Calculated properties

Formula  Symmetry  Case  Functional  Remark  Result
elementary step NiCl2(ads) + H(ads) → NiCl(ads) + HCl(ads) on the Al-terminated (100) surface of NiAl  -  -  RPBE//rev-vdW-DF2  freeing the products takes more than this barrier; only an estimate, as no saddle converged; a reactant or product has no intact minimum  activation energy Ea (reference: reactants adsorbed separately) 1.91 eV
zinc-blende AlP  F-43m  interstitial Mn  DD-RSH-CAM  this charge state isn't settled  Mn–P nearest-neighbour bond length for charge +2 2.42 angstrom; Mn–P nearest-neighbour bond length for charge +1 2.40 angstrom; Mn–P nearest-neighbour bond length for charge 0 2.40 angstrom
TaAl3  I4/mmm  D0₂₂, [001] uniaxial compression, all other stress components zero  r2SCAN  -  strain energy at 12% compressive strain 218.7 meV atom⁻¹; strain energy at 14% compressive strain 293.1 meV atom⁻¹; strain energy at 15% compressive strain 330.8 meV atom⁻¹; strain energy at 16% compressive strain 367.8 meV atom⁻¹
pristine Pt(111)  -  band of the symmetric Ru-O stretch of O bonded to Pt and Ru (one mode per cell) at the reacting site after the step RuO4 → RuO3* + O*, lateral cell size 1.1 nm²  rev-vdW-DF2  not checked against measurements; the product may have lower forms  per-cell infrared absorption intensity for light polarized normal to the surface 3.3 km/mol
intermediate in the aqueous cleavage of the Si-Si bond of SiF3-SiH2SiH3 (a cluster model of silicon) by HF  -  3 further explicit waters, etchant at 1 mol/L, associative path; at this point: adduct  ωB97M-V/SMD//B3LYP-D4  -  Si-Si Wiberg bond order (bond to the leaving group) 0.89; IAO atomic charge at the Si centre 1.70 e; leaving-silicon IAO charge 0.10 e
oxygen vacancy near the HfO2/Si(001) interface  -  1.1 Å into the amorphous HfO2 from interface 1, the upper (001) face of Si against HfO2, total charge 0, reaction: the O vacancy + H2 → 2 H on its cations  HSE06  one path at one site in one model; the bonds that change differ from those named; an end point may not be fully relaxed; the path dips below its end; not checked against measurements  EFS relative to neutral site + H2(g) 0.01 eV
aqueous species La(SO4)(H2O)8⁺  -  capped square antiprismatic, singlet, ligand bound by 1 sulfuryl O; ligand, in any protonation state: sulfate  B3LYP-D4/C-PCM with no outer waters  -  length of the O–H bond to the most positive H atom 0.970 angstrom; zero-point energy 545.1 kJ/mol; La coordination number 9
the third intermediate in the aqueous cleavage of the Si-O bond of SiF3-OSn(OH)3 (a cluster model of a silicate of Sn) by F⁻  -  3 further explicit waters, etchant at 1 mol/L, associative path; at this point: adduct  B3LYP-D4/C-PCM  -  Si–O(leaving group) distance 1.817 angstrom
activated complex in the gas-phase protolytic reaction between In(CH3)3 and HBr that yields In(CH3)2Br and CH4  -  on the singlet potential energy surface  ωB97X-D3(BJ)  -  bond-breaking In···C distance 2.27 angstrom; MBO(In–C) for the breaking bond 0.74; bond-breaking H···Br distance 1.56 angstrom; MBO(H–Br) for the breaking bond 0.67; forming In–Br bond length 2.91 angstrom; Mayer bond order of the developing indium–bromine bond 0.30
interstitial O near the interface of SiO2 on the polar faces of Al0.25Ga0.75N  -  2.4 Å into the Al0.25Ga0.75N from interface 2, the N face, (000-1), of Al0.25Ga0.75N against SiO2, bonded to 2 Al + 2 Ga at charge +2, bonded to 2 Al + 1 Ga at charge -2  HISS  one site in one model; includes a wider rearrangement of the stack; the defect moves or rebonds away from this site; its depth differs with its charge; the same calculation in HSE06 missed its lab check  effective Hubbard correlation energy U of the defect at charge +1 -0.21 eV; effective Hubbard correlation energy U of the defect at charge 0 1.46 eV
Mo(NH)I(ad) → Mo(HI)N(ad) step on the Mo/N termination of β-Mo2N(001)  -  -  rev-vdW-DF2  this method puts whole depositions too far uphill; the program warned about an electronic state  surface reaction energy ΔE, each adsorbate in its own cell 2.19 eV
amorphous oxide of In and Ga in the atomic ratio 3:1  -  O atom (bonded to 3 In; to 4 In without the defect; 2.81 Å from the defect) at an O vacancy holding one H (charge -1; as H on metal; the missing O was bonded to 4 In; nearest metals In at 2.0 Å, In at 2.3 Å, In at 2.3 Å, In at 2.3 Å and In at 3.6 Å)  LAK on r2SCAN geometries  such values missed their lab check; a learned potential made the glass; it may ionize in a larger cell; metals trap two of the electrons, and in HSE06 such forms are almost never as stable as charge +1  oxygen-17 quadrupolar coupling C_Q 2.85 MHz
gaseous GeH3(NHMe)  -  name: (methylamino)germane  binary-encounter-Bethe (BEB) theory on Hartree-Fock orbitals with an ωB97M-V threshold  this method missed its lab check  maximum total electron-impact ionization cross section 9.72 Å²
amorphous oxide of Ga and Zn in the atomic ratio 1:2  -  Ga atom (bonded to 4 O; 3.32 Å from the defect) at an O vacancy holding one H (charge +1; as H on metal; the missing O was bonded to 1 Ga and 2 Zn; nearest metals Ga at 1.7 Å, Zn at 1.9 Å, Zn at 3.3 Å, Zn at 3.3 Å and Ga at 3.3 Å)  r2SCAN  not checked against measurements; a learned potential made the glass; without the cell's charged background, about 0.2 eV higher per unit of positive charge; with the core hole its sign may differ  initial-state gallium 1s core-electron binding energy minus its mean value in the film without defects 0.44 eV; initial-state Ga 1s core-level binding energy shift relative to the same atom in the defect-free structure -0.03 eV
P replacing Si at the coincidence interface between Si-terminated NiSi2(111) and Si-terminated 3C-SiC(111)  -  area per solute 1.13 nm², supercell with 9:13 surface cells, rotation angle 13.9°, in-plane strains in SiC of 2.9% and 2.9%  r2SCAN  not checked against measurements; an idealized interface, with no sites tried inside the SiC  segregation energy at the most stable site, relative to a substitutional site in bulk NiSi2 (negative = favorable segregation) -0.80 eV
perfect crystal of hcp Ru  -  uniaxial tension normal to (11-21) at 0 K, lateral lattice fixed, no shear, minimal cell (slip suppressed)  RPBE  not checked against measurements  theoretical tensile strength from the maximum of the normal stress–strain curve 41.6 GPa
4H-SiC  -  Sc_Si–O_i pair, 4H polytype, charge +1, C1 but nearly Cs symmetry, local vibrational mode: the highest of 2, mainly a stretch of C-O  r2SCAN  the ground state's spin is unsure  ν_harm 1211 cm-1; ¹⁸O-labelled mode wavenumber in the harmonic approximation (label replacing the ¹⁶O of the defect) 1183 cm-1; harmonic LVM frequency ω with ¹³C instead of ¹²C at one C neighbor 1.37 Å from the defect O atom 1186 cm-1
reaction SiN(C(CH3)(NCH3))(CH3)* → Me-amd* + Si* on Co/Si-terminated CoSi2(110)  -  Me-amd: N,N'-dimethylacetamidinate  rev-vdW-DF2  this method missed its lab check  activation barrier relative to the adsorbed reactant 0.66 eV
a 6-atom W cluster on α-cristobalite SiO2(101) with 2.4 OSiMe3 and 2.4 OH per nm²  -  -  r2SCAN+rVV10  this method missed its lab check; reactions weren't searched for, so a lower one may exist  energy of the configuration with broken surface bonds relative to the lowest-energy intact one -3.35 eV
bare Ta(110)  -  ordered monolayer of the alkyne C6H10 (R-C≡CH → RCC* + ½ H2, R = butyl), 5.21 molecules per nm², 2 per cell  rev-vdW-DF2  this kind of calculation missed its lab check  coating thickness t (highest atom of the surface before coating to highest atom of the monolayer, H ignored) 6.4 angstrom
V_O with SH added, near the amorphous Al2O3/amorphous InGaZnO4 interface  -  depth in a-Al2O3 = 0.6 Å, relative to interface 1  TASK  one site in one model; shallow levels aren't counted; the passivant doesn't stay bonded at the defect; the defect moves or rebonds away from this site; includes a wider rearrangement of the stack; a more oxidized form may be more stable; its depth differs with its charge  equilibrium charge state for EF = E_VBM of a-InGaZnO4 5 e
La2O3(0001) (hexagonal, hydroxylated, 10.0 OH/nm²)  -  band of the bend of OH bonded to Hf and two La (the highest in wavenumber of 4 such; one mode per cell) at the reacting site after the step O-HfCl3* + H2O → O-HfCl2(OH)* + HCl (earlier: HfCl4 binds at O-H and loses Cl as HCl), lateral cell size 1.2 nm²  PBEsol  such values missed their lab check in r2SCAN+rVV10; one of several forms of this termination; the product may have lower forms  ν̃_harm 794 cm-1
gas-phase ligand exchange Ru(CH3)Cp(CO)2 + AlCl3 → Ru(CH3)Cl(CO)2 + AlCpCl2  -  -  PW6B95-D3(BJ)//ωB97X-D3(BJ)  not checked against measurements; a lower saddle may exist  enthalpy of the singlet transition state for step 1 of 2 relative to the separated reactants at 298 K 45.4 kJ/mol
monoclinic HfO2  P21/c  La_Hf–Lu_Hf pair, charge -1, spin 1/2, about C1 symmetry, nucleus: Hf with 7 O at 2.01 to 2.32 Å, 2.07 Å from the atom with the most spin  PBEsol on HSE06 geometries  this charge is never the stable one; the isotropic part lacks core polarization  A_iso(¹⁷⁷Hf) -16.2 MHz; dipolar ¹⁷⁷Hf hyperfine coupling constant T (A∥ = a_iso + 2T) -0.90 MHz